DFT results

DFT-LDA gives Fe₆NiPt [#123] a density of states within about 0.4 eV of the Fermi level of 1.146 states/eV per atom, a spin polarisation near the Fermi level of -46.60 % and a largest spin moment on one atom of 2.668 μB.
WC predicts that ZrNbAl4 [F-43m] has a density of states within about 0.4 eV of the Fermi level of 0.430 states/eV per atom.
r2SCAN meta-GGA predicts that a Cd dopant on a Fe site (next to 8 Fe) in D03 Fe₃Ge (1 out of 24) has a density of states within about 0.4 eV of the Fermi level of 0.740 states/eV per atom, a spin polarisation near the Fermi level of -47.26 %, a net spin moment of the cell of 52.25 μB and a largest spin moment on one atom of 2.653 μB.
DFT (PBEsol) gives a neutral interstitial H atom in YAuSi [#62] (24-atom supercell) a density of states within about 0.4 eV of the Fermi level of 0.410 states/eV per atom.
HISS gives ordered Hf₁.₅Zr₀.₅BiAs [#156] a density of states within about 0.4 eV of the Fermi level of 0.220 states/eV per atom.
rev-vdW-DF2 predicts that ZrTi₂SnSe₈ [#3] has a density of states within about 0.4 eV of the Fermi level of 0.328 states/eV per atom and an energy of mixing from ZrSn3Se8 and ZrTi3Se8 in the P2/m structure of 27.22 meV/atom.
TM gives La2Pt4InSi3 [C222] a density of states within about 0.4 eV of the Fermi level of 0.531 states/eV per atom.
WC predicts that a neutral vacancy on the Cu sublattice in LiCu₃MnSe₄ [#215] (36-atom supercell) has a density of states within about 0.4 eV of the Fermi level of 0.531 states/eV per atom, a spin polarisation near the Fermi level of 64.30 %, a net spin moment of the cell of 11.02 μB and a largest spin moment on one atom of 3.219 μB.
r²SCAN+D3(BJ) gives an Ir dopant on an In site (6-fold site) in In₃Se₄ [#166] (1 out of 12) a density of states within about 0.4 eV of the Fermi level of 0.217 states/eV per atom.
r2SCAN meta-GGA predicts that a Ni dopant on a Co site in V₆RhCo [#200] (1 out of 4) has a density of states within about 0.4 eV of the Fermi level of 0.947 states/eV per atom.
r2SCAN meta-GGA predicts that Zr3Ti3Ge2P [P-62m] has a density of states within about 0.4 eV of the Fermi level of 0.429 states/eV per atom.
HSE06 hybrid DFT gives a neutral O vacancy (site 1 of 4) in Hf3WO8 [P2] (24-atom cell) a density of states within about 0.4 eV of the Fermi level of 0.124 states/eV per atom.
DFT (PBEsol) gives a neutral vacancy on the P sublattice (next to 2 Sc and 4 Y) in Y₄ScP₅ [#87] (30-atom supercell) a density of states within about 0.4 eV of the Fermi level of 0.243 states/eV per atom.
DFT (PBEsol) gives a neutral Al-on-Pd antisite in Mg3Pd4Al [I4/mmm] (32-atom cell) a density of states within about 0.4 eV of the Fermi level of 0.357 states/eV per atom.
r2SCAN meta-GGA gives a Mn dopant on a Cr site in Ta₂CrB₂ [#127] (1 out of 6) a density of states within about 0.4 eV of the Fermi level of 0.270 states/eV per atom.
AM05 predicts that Ag₂Co₆CuIrAl₆ [#107] has a density of states within about 0.4 eV of the Fermi level of 0.841 states/eV per atom, a spin polarisation near the Fermi level of -47.05 % and a largest spin moment on one atom of 1.645 μB.
DFT (PBEsol) predicts that Zn substituting for Pd in VPdNi4 [F-43m] (1 in 4) has a density of states within about 0.4 eV of the Fermi level of 1.029 states/eV per atom.
HSE06 hybrid DFT gives Sn substituting for Si (12-fold site) in Cr2Nb2C3Si [P3m1] (25% Sn) a density of states within about 0.4 eV of the Fermi level of 0.273 states/eV per atom, a spin polarisation near the Fermi level of 14.66 %, a net spin moment of the cell of 19.52 μB and a largest spin moment on one atom of 2.586 μB.
r2SCAN meta-GGA gives a Sb dopant on a Se site (site 4 of 5) in Mo₃VS₃Se₅ [#156] (1 out of 15) a density of states within about 0.4 eV of the Fermi level of 0.292 states/eV per atom and a largest spin moment on one atom of 1.002 μB.
HSE06 hybrid DFT predicts that Fe₅NiIr₅Ga [#1] (remark: not the ground state) has a density of states within about 0.4 eV of the Fermi level of 0.396 states/eV per atom, a spin polarisation near the Fermi level of -20.06 % and a largest spin moment on one atom of 3.488 μB.
DFT (PBEsol) gives CrNiN₂ [#122] (remark: doubtful) a density of states within about 0.4 eV of the Fermi level of 0.596 states/eV per atom, a spin polarisation near the Fermi level of 21.17 % and a largest spin moment on one atom of 0.671 μB.
v2-sregTM gives Co₄RhNiAl₆ [#44] (remark: doubtful: the average over energy may be far from the value at the Fermi level itself, and can even change the other way) a density of states within about 0.4 eV of the Fermi level of 0.390 states/eV per atom.
DFT-LDA predicts that a neutral Al antisite on the Si site in LaAl₂Si₂ [#164] (45-atom supercell) has a density of states within about 0.4 eV of the Fermi level of 0.332 states/eV per atom.
HSE06 hybrid DFT predicts that a neutral Ba vacancy (next to 8 Ba) in Ba5Ca [P4/mmm] (24-atom cell) has a density of states within about 0.4 eV of the Fermi level of 1.301 states/eV per atom.